DFT results

- pristine Ru(0001), reaction Hf(NMe2)4 → Hf(NMe2)3* + NMe2* (Hf(NMe2)4 = tetrakis(dimethylamido)hafnium) at a full inhibitor layer of octylphosphonic acid (bound by OctPO3H2 → PC8H18O3* + ½ H2; 5.7 per nm²), less one molecule per cell,, 1.57 nm² supercell: rev-vdW-DF2//r²SCAN+rVV10 (remark: not checked against measurements; a surface atom is drawn up, over an unknown barrier; from a constrained structure, not a true saddle; the reference layer relaxed to a lower form) transition-state energy (relative to the separated reactants) 8.34 eV, activation barrier (from the adsorbed state) 8.96 eV, shift of the transition-state energy by the inhibitor (inhibited less uninhibited surface, each at its best site) 10.90 eV
- OH-terminated amorphous SiO2 (4.1 OH nm⁻²), MoCl5 adsorbed on a full inhibitor layer of phenol (bound by phenol + OH* → C6H5O* + H2O; 4.1 per nm²), 1.45 nm² supercell: optB88-vdW//r²SCAN+rVV10 (remark: not checked against measurements; one patch of a glass that a learned potential made; the slab has a lower form) molecular adsorption energy (negative if bound) -0.88 eV